Computed values

| Formula | Space group | System | Theory | Remark | Result | lab value |
|---|---|---|---|---|---|---|
| Pd₆Sn₂P | P31m, no. 157 | point defect Al_{Sn}, on 1 of 12 sublattice sites | DFT-PBEsol | - | ΔE_sub -0.93 eV | - |
| Ca₂RhIr₃Sn₄ | P4̄m2, no. 115 | neutral point defect V_{Ir} (4-fold site), 30 atoms per supercell, pure elements as reference | r²SCAN+SOC | doubtful: it includes the strain energy of another functional's geometry | E_form 0.69 eV | - |
| CoSb₂O₃Br₂ | P1̄, no. 2 | - | rVV10 | not the ground state | max. atomic spin moment ms 2.447 Bohr magnetons | - |
| AuBi | - | (110) slab, around 10 Å in thickness | DFT-HSE06 | - | theoretical energy gap 0.00 eV | - |
| Mg₈Zn₂S₈TeSe | Cm, no. 8 | - | DFT-PBEsol | - | formation energy -1.22 eV/atom | - |
| Ru₃Pt₅Al₈ | Pm3̄m, no. 221 | - | DFT-r2SCAN | - | average volume per atom 13.8 A^3/atom | - |
| (110)-oriented L10 PdCd surface | - | thickness t = 6.4 Å | DFT-r2SCAN | - | WF 4.32 eV | - |
| zinc-blende ZnS | - | point defect Re_{Zn}, 12.5% Re substitution | RS-DDH | - | theoretical maximum gap around the Fermi energy 1.211 eV; theoretical HOMO-LUMO energy gap ΔEHL 0.000 eV; total spin moment ms of the cell 1 Bohr magnetons; max. atomic spin moment ms 0.645 Bohr magnetons | undoped ZnS (β, F-43m): band gap 3.6 eV (0 K) |
| Co₄PtNiAl₂ | C2/m, no. 12 | point defect Ge_{Al}, on 1 of 8 sublattice sites | HSE12 | - | electronic density of states near the Fermi level (within about 0.4 eV) 0.201 states/eV per atom; spin polarisation in the vicinity of the Fermi level 10.51 %; total spin moment ms of the cell 33.27 Bohr magnetons; max. atomic spin moment ms 2.215 Bohr magnetons | - |
| titanium ditelluride | P6₃mc, no. 186 | - | optPBE-vdW | - | electronic density of states near the Fermi level (within about 0.4 eV) 0.539 states/eV per atom | - |
| SrGa₄O₇ | C2/c, no. 15 | - | SevenNet-0 (machine-learned potential) | - | formation energy -2.13 eV/atom | - |
| Y3MnAu5 | R-3 | Cd substituting for Au (8-fold site), 1 in 20 | DFT-PBEsol | - | electronic density of states near the Fermi level (within about 0.4 eV) 0.624 states/eV per atom; spin polarisation in the vicinity of the Fermi level -9.88 %; total spin moment ms of the cell 15.63 Bohr magnetons; max. atomic spin moment ms 3.918 Bohr magnetons | - |
| Ca₂LaAgF₈ | I4/mmm, no. 139 | neutral point defect Ag_{Ca}, 24 atoms per supercell, pure elements as reference | DFT-r2SCAN | - | E_form 8.95 eV | - |
| Y3PtAl3Ge2 | P-62m | - | MACE-MPA-0 (machine-learned potential) | without LO-TO splitting | ω_max(Γ) 288 1/cm | - |
| Hf₂MoFe₃ | R3̄m, no. 166 | neutral point defect Mo_{Hf}, supercell of 24 atoms | DFT-r2SCAN | not the ground state | electronic density of states near the Fermi level (within about 0.4 eV) 0.750 states/eV per atom; spin polarisation in the vicinity of the Fermi level 20.65 %; total spin moment ms of the cell 22.9 Bohr magnetons; max. atomic spin moment ms 2.483 Bohr magnetons | - |
| AgCu₄AuSn₂ | Amm2, no. 38 | - | DFT-r2SCAN | - | electronic density of states near the Fermi level (within about 0.4 eV) 0.254 states/eV per atom | - |
| CaAg₄P₂ | Cmmm, no. 65 | neutral point defect V_{P}, 35 atoms per supercell, pure elements as reference | SevenNet-l3i5 (machine-learned potential) | - | E_form 0.25 eV | - |
| Pd₃ZnO₆ | Cmmm, no. 65 | neutral point defect V_{Pd} (6-fold site), supercell of 40 atoms | DFT-PBEsol | doubtful: the moment doesn't fit the electron count, so bands are partly filled on this k-mesh | total spin moment ms of the cell 3.068 Bohr magnetons; max. atomic spin moment ms 0.255 Bohr magnetons | - |
| SrAu₂SnS₄ | I222, no. 23 | - | BEEF-vdW | - | hole effective mass (harmonic mean over directions) 0.872 m0 | - |
| W₂MoCo₃ | Pmm2, no. 25 | - | DFT-r2SCAN | - | unit-cell parameter a 2.671 Å; cell length b 3.537 Å; unit-cell parameter c 8.238 Å | - |
| (110)-oriented InAlBi₂ surface | I4̄2d, no. 122 | thickness t = 4.6 Å | vdW-DF3-opt1 | doubtful: it includes the strain energy of another functional's geometry | surface energy per unit area 0.41 J m-2 | - |
| Hf2PtNiSi2 | R3m | Au substituting for Pt, 1 in 4 | PET-OMat-S (machine-learned potential) | - | ΔE_sub 1.78 eV | - |
| (110)-oriented RuIrO₄ surface | I4₁md, no. 109 | thickness t = 4.5 Å | DFT-r2SCAN | - | WF 5.84 eV | - |
| Cd₈S₂Se₅Te | Cm, no. 8 | point defect N_{S} (site 2 of 2), on 1 of 4 sublattice sites | DFT-HSE06 | - | theoretical maximum gap around the Fermi energy 1.143 eV; theoretical HOMO-LUMO energy gap ΔEHL 0.000 eV | - |